Calculations on Ba2ZnSi (Amm2, No. 38) with DFT-r2SCAN yield a field gradient Vzz (Zn) of 9.78 ×10²¹ V/m², a field gradient's asymmetry (Zn) of 0.41, a quadrupole coupling size (Zn) of 28.9 MHz, a highest NQR line (Zn) of 8.39 MHz, a field gradient Vzz (Si) of -1.62 ×10²¹ V/m² and a field gradient's asymmetry (Si) of 0.10.